TaMo3S4Se4 [P3m1], (0001)-plane biaxial strain: -2% / GFN1-xTB (tight binding) (remark: doubtful: it relaxed to a cell whose proportions differ from the given one's by over 8%) / volume per atom 18.0 Å3/atom
CaH2GeO4 [I-42d] / vdW-DF-cx / directionally averaged hole effective mass (harmonic mean) 2.658 m_0
LiScNbS4 [P2/m] / GGA-PBEsol / DOS within ~0.2 eV of E_F 0.315 states/eV per atom
W3MoS8 [Pmm2] / rev-vdW-DF2 / E_f -0.99 eV atom⁻¹
BaSrRu2O6 [Amm2], under biaxial strain of +1% in the (010) plane, other dimensions fixed / GGA-PBEsol / DOS within ~0.2 eV of E_F 0.638 states/eV per atom / elastic strain energy 2.885 meV/atom / average in-plane stress (tensile positive) 3.921 GPa
MoFePtNi [P4mm] / LAK / DOS within ~0.2 eV of E_F 0.668 states/eV per atom / mean Fermi velocity ⟨v_F⟩ 3.845 10⁵ m/s / spin polarization around the Fermi energy 0.25 % / maximum spin magnetic moment on a single atom 3.262 μB
Zn3Ga2O6 [R3m] / GGA-PBEsol / calculated minimum vertical band gap 0.938 eV
Ca7La [P-6m2], (0001)-plane biaxial strain: -3% / r²SCAN / (0001) out-of-plane strain 0.738 %
FeCoPd2 [F-43m] / GGA-PBEsol / DOS within ~0.2 eV of E_F 1.046 states/eV per atom / mean Fermi velocity ⟨v_F⟩ 2.553 10⁵ m/s / spin polarization around the Fermi energy -68.51 % / maximum spin magnetic moment on a single atom 3.049 μB
Ir5Sn7 [I4mm], under biaxial strain of -4.5% in the (001) plane, other dimensions fixed / GGA-PBE / DOS within ~0.4 eV of E_F 0.298 states/eV per atom / elastic strain energy 102.8 meV/atom / average in-plane stress (tensile positive) -20.27 GPa
Pb2BiNbO6 [Amm2], +2% strain applied along the [001] axis / GGA-PBE / calculated minimum vertical band gap 2.022 eV
CaIn2Te4 [I-4] / GGA-PBEsol / calculated electronic band gap 1.05 eV
In3GaP4 [P-43m], using the In3GaAs4 cell parameters / PET-OMat-S (machine-learned potential) / longitudinal sound velocity v_l (polycrystalline) 4.292 km s⁻¹ / polycrystalline shear wave velocity 2.777 km s⁻¹ / Debye temperature from elastic constants 298.2 K
YAl2BN4 [Cm], at 6 GPa / r²SCAN+rVV10 / m_e* 0.88 m_0
Tl3BiCl6 [Fm-3m] / GGA-PBEsol / volume per atom 35.0 Å3/atom
VNbO4 [I-4m2], (100)-plane biaxial strain: -0.5% / GGA-PBEsol / volume per atom 11.9 Å3/atom
ZrTa6C7 [R-3m], at 4 GPa / PET-OMAD-S (machine-learned potential) / volume per atom 11.0 Å3/atom
Cd2HgS2Se [P3m1], at 2 GPa / GGA-PBE / change in cell volume -3.660 %
Al4SbPAs2 [Pm] / r²SCAN (remark: without LO-TO splitting) / highest phonon wavenumber at q = 0 (without LO–TO splitting) 409 cm⁻¹
CdHgTe2 [R3m] / GGA-PBEsol / volume per atom 34.4 Å3/atom
CsTlI2 [P-3m1] / GW (G₀W₀@PBE) / calculated electronic band gap 4.37 eV
KTlBr2 [P-3m1] / GGA-PBEsol / lattice constant a 4.521 Å / length of lattice vector c 7.939 Å / calculated density 4.765 g/cc / mean nearest-neighbour distance 3.271 Å
WSe2, atomically thin sheet / HSE06@PBE / calculated electronic band gap 2.02 eV
GdCl3 [P63/m], +2% strain applied along the [0001] axis / r²SCAN / maximum spin magnetic moment on a single atom 6.767 μB